revTPSS run on InGa4AlSb6 [P3m1], neutral Sb vacancy (site 1 of 6), 36-atom cell (remark: doubtful) finished: net magnetic moment of the simulation cell (spin only) = 0.111 μ_B, maximum spin magnetic moment on a single atom = 0.010 μ_B
GGA-PBE run on Sb2SSeTe, neutral Se-on-Sb antisite (next to 3 S and 3 Se) in a sheet, 35-atom cell finished: net magnetic moment of the simulation cell (spin only) = 0.921 μ_B, maximum spin magnetic moment on a single atom = 0.233 μ_B
WC run on γ-nickel orthosilicate, bismuth-on-nickel substitution (Bi_Ni), on 1 of 8 sublattice sites finished: net magnetic moment of the simulation cell (spin only) = 13 μ_B, maximum spin magnetic moment on a single atom = 1.559 μ_B
HSEsol run on TiLi₅NAs₂ [P4/mmm], vanadium-on-titanium substitution, on 1 of 4 sublattice sites finished: net magnetic moment of the simulation cell (spin only) = 0.919 μ_B, maximum spin magnetic moment on a single atom = 0.911 μ_B
GGA-PBEsol run on AlInCu₂O₄ [R3̄m], mercury-on-indium substitution (Hg_In), on 1 of 4 sublattice sites finished: net magnetic moment of the simulation cell (spin only) = 0.999 μ_B, maximum spin magnetic moment on a single atom = 0.085 μ_B
GGA-PBE run on Mg₂BeS₂Se [P3m1], neutral beryllium-site vacancy (V_Be), 24 atoms per supercell (remark: doubtful: the moment doesn't fit the electron count, so bands are partly filled on this k-mesh) finished: net magnetic moment of the simulation cell (spin only) = 1.668 μ_B, maximum spin magnetic moment on a single atom = 0.285 μ_B
PBEsol+D3(BJ) run on AlInCdO₄ [Cm], neutral cadmium-site vacancy (V_Cd), -1.6% biaxial strain in the (112̄0) plane of the ordered structure, 28-atom supercell finished: net magnetic moment of the simulation cell (spin only) = 2 μ_B, maximum spin magnetic moment on a single atom = 0.400 μ_B
GGA-PBEsol run on antifluorite lithium sulfide [Fm3̄m], zinc-on-lithium substitution (Zn_Li), on 1 of 32 sublattice sites (remark: doubtful: the moment doesn't fit the electron count, so bands are partly filled on this k-mesh) finished: net magnetic moment of the simulation cell (spin only) = 0.706 μ_B, maximum spin magnetic moment on a single atom = 0.008 μ_B
AM05 run on Mg2SnGeO6 [R3], Sb substituting for Sn, 1 in 4 finished: net magnetic moment of the simulation cell (spin only) = 0.925 μ_B, maximum spin magnetic moment on a single atom = 0.214 μ_B
r²SCAN run on M-yttrium tantalate [C2/c], titanium-on-yttrium substitution (Ti_Y), 25% Ti doping finished: net magnetic moment of the simulation cell (spin only) = 1 μ_B, maximum spin magnetic moment on a single atom = 0.903 μ_B
optB88-vdW run on potassium chloride (KCl), tellurium-on-chlorine substitution (Te_Cl), on 1 of 16 sublattice sites finished: net magnetic moment of the simulation cell (spin only) = 0.998 μ_B, maximum spin magnetic moment on a single atom = 0.426 μ_B
GGA-PBEsol run on ordered AlP₀.₈As₀.₂ [I4̄], neutral arsenic-site vacancy (V_As), 40 atoms per supercell finished: net magnetic moment of the simulation cell (spin only) = 1 μ_B, maximum spin magnetic moment on a single atom = 0.043 μ_B
B3LYP run on AlIn₂P₂As [P3m1], zinc-on-aluminum substitution (Zn_Al), 1 in every 4, with +1.5% equibiaxial strain parallel to (0001) in the ordered crystal's frame (remark: doubtful) finished: net magnetic moment of the simulation cell (spin only) = 0.497 μ_B, maximum spin magnetic moment on a single atom = 0.039 μ_B
r2SCAN+rVV10 run on beta-tin nitride, neutral lithium interstitial (Liᵢ), 28 atoms per supercell (remark: doubtful) finished: net magnetic moment of the simulation cell (spin only) = 0.174 μ_B, maximum spin magnetic moment on a single atom = 0.009 μ_B
r2SCAN+D3(BJ) run on In₅P₂AsSb₂ [Cm], neutral indium-site vacancy (V_In) (next to 1 As and 3 Sb), 30 atoms per supercell (remark: doubtful: the moment doesn't fit the electron count, so bands are partly filled on this k-mesh) finished: net magnetic moment of the simulation cell (spin only) = 0.777 μ_B, maximum spin magnetic moment on a single atom = 0.142 μ_B
GGA-PBEsol run on beta-silicon nitride [P6₃/m], neutral nitrogen-site vacancy (V_N) (site 2 of 2), 42 atoms per supercell (remark: doubtful: the moment doesn't fit the electron count, so bands are partly filled on this k-mesh) finished: net magnetic moment of the simulation cell (spin only) = 0.555 μ_B, maximum spin magnetic moment on a single atom = 0.078 μ_B
GGA-PBEsol run on α-lithium aluminum oxide, cadmium-on-aluminum substitution (Cd_Al), +1% (0001) biaxial strain ({111} of the parent cubic lattice), 14.3% Cd-doped finished: net magnetic moment of the simulation cell (spin only) = 1 μ_B, maximum spin magnetic moment on a single atom = 0.130 μ_B
GGA-PBEsol run on fergusonite yttrium niobate [C2/c], nitrogen-on-oxygen substitution (N_O) (4-fold site), 6.25% N doping finished: net magnetic moment of the simulation cell (spin only) = 1 μ_B, maximum spin magnetic moment on a single atom = 0.491 μ_B
PBEsol+D3 run on ordered Mg₀.₄Zn₀.₆O [Imm2], nitrogen-on-oxygen substitution (N_O) (site 3 of 3), 20% N doping (remark: doubtful: the moment doesn't fit the electron count, so bands are partly filled on this k-mesh) finished: net magnetic moment of the simulation cell (spin only) = 0.714 μ_B, maximum spin magnetic moment on a single atom = 0.525 μ_B
GGA-PBEsol run on cuprous chromite (CuCrO₂) [C2/m], neutral copper-site vacancy (V_Cu), 32 atoms per supercell (remark: doubtful: the moment doesn't fit the electron count, so bands are partly filled on this k-mesh) finished: net magnetic moment of the simulation cell (spin only) = 0.851 μ_B, maximum spin magnetic moment on a single atom = 2.253 μ_B
GGA-PBEsol run on Hf2ZrTiO8 [P-42m], Ta substituting for Hf, 1 in 4 finished: net magnetic moment of the simulation cell (spin only) = 0.999 μ_B, maximum spin magnetic moment on a single atom = 0.378 μ_B
HSE run on Sn₃S₅Se [P3m1], bismuth-on-sulfur substitution (Bi_S) (site 2 of 5), on 1 of 20 sublattice sites finished: net magnetic moment of the simulation cell (spin only) = 1 μ_B, maximum spin magnetic moment on a single atom = 0.376 μ_B
mBJ run on GeSi₂O₆ [C2], nitrogen-on-oxygen substitution (N_O) (site 1 of 3), 16.7% N doping finished: net magnetic moment of the simulation cell (spin only) = 1 μ_B, maximum spin magnetic moment on a single atom = 0.616 μ_B
GGA-PBEsol run on WMo3S8 [Imm2], Fe substituting for Mo (site 1 of 2), 1 in 6 finished: net magnetic moment of the simulation cell (spin only) = 2 μ_B, maximum spin magnetic moment on a single atom = 1.935 μ_B
PBE+U run on lithium tungstate (Li₂WO₄) [Fd3̄m], tantalum-on-tungsten substitution (Ta_W), on 1 of 4 sublattice sites finished: net magnetic moment of the simulation cell (spin only) = 1 μ_B, maximum spin magnetic moment on a single atom = 0.165 μ_B
GGA-PBEsol run on Mg₄CaO₅ [R3̄m], neutral calcium-site vacancy (V_Ca), 40 atoms per supercell finished: net magnetic moment of the simulation cell (spin only) = 1.965 μ_B, maximum spin magnetic moment on a single atom = 0.199 μ_B
GGA-PBEsol run on RuOsAs₄ [P2/m], neutral arsenic-site vacancy (V_As) (next to 1 As, 2 Os and 1 Ru), 24 atoms per supercell (remark: doubtful) finished: net magnetic moment of the simulation cell (spin only) = 0.326 μ_B, maximum spin magnetic moment on a single atom = 0.031 μ_B
LDA run on rhombohedral aluminum carbide, neutral carbon-site vacancy (V_C) (6-fold site), biaxial ε∥ = +1.5% on (0001), 49 atoms/cell finished: net magnetic moment of the simulation cell (spin only) = 2 μ_B, maximum spin magnetic moment on a single atom = 0.218 μ_B
r2SCAN+D4 run on rubidium auride (RbAu) [Pm3̄m], mercury-on-gold substitution (Hg_Au), on 1 of 16 sublattice sites (remark: doubtful) finished: net magnetic moment of the simulation cell (spin only) = 0.248 μ_B, maximum spin magnetic moment on a single atom = 0.028 μ_B
r²SCAN run on ScInN2 [R-3m], Ti substituting for In, under +1.6% of biaxial strain in the (0001) plane ({111} on the underlying cubic axes), 1 in 7 (remark: doubtful) finished: net magnetic moment of the simulation cell (spin only) = 1 μ_B, maximum spin magnetic moment on a single atom = 0.537 μ_B
GGA-PBE run on zinc sulphide (ZnS) [P3m1], gallium-on-zinc substitution (Ga_Zn), on 1 of 18 sublattice sites (remark: doubtful: the moment doesn't fit the electron count, so bands are partly filled on this k-mesh) finished: net magnetic moment of the simulation cell (spin only) = 0.782 μ_B, maximum spin magnetic moment on a single atom = 0.218 μ_B
PBE+D3(BJ) run on SnZrHf₂S₈ [P2/m], bismuth-on-hafnium substitution (Bi_Hf) (site 2 of 2), on 1 of 4 sublattice sites (remark: doubtful) finished: net magnetic moment of the simulation cell (spin only) = 0.211 μ_B, maximum spin magnetic moment on a single atom = 0.021 μ_B